Calculated properties

Compound, Space group, Case, expt., Functional, Remark, Result
HfZr₂NbN₄, #65, (001)-plane biaxial strain: +0.75%, -, GGA-PBEsol, -, "density of states within about 0.2 eV of the Fermi level 0.364 states/eV per atom; energy relative to the unstrained cell 2.022 meV/atom; mean in-plane stress, positive in tension 4.045 GPa"
Ca3SSe2, P3m1, -, -, GLLB-SC, -, mean electron mass 0.58 m_e
ordered In₀.₅Al₀.₅P, #115, (001)-plane biaxial strain: -1%, "In0.5Al0.5P (alloy, F-43m): smallest direct gap = 2.61 eV (film, 6e+17 carriers per cm³, p-type cladding layer in laser structure, photoreflectance)", GW (G₀W₀@PBE), -, calculated band gap 2.05 eV
Y₂O₃, #167, -, -, GGA-PBEsol, doubtful, hole mass (harmonic mean over directions) 1.975 m_e
PbFeCr₄O₈, #119, -, -, r²SCAN, -, net moment 0.29 μB/atom
Fe₄Ni, #69, (001)-plane biaxial strain: -1%, -, WC, -, density of states within about 0.2 eV of the Fermi level 1.014 states/eV per atom; spin polarisation near the Fermi level 3.54 %; largest spin moment on one atom 2.397 μB
RbNiF₃, #221, -, -, GGA-PBEsol, -, largest spin moment on one atom 1.499 μB
Y₃Sc₃AlN₇, #160, -, -, SCAN, -, hole mass (harmonic mean over directions) 0.400 m_e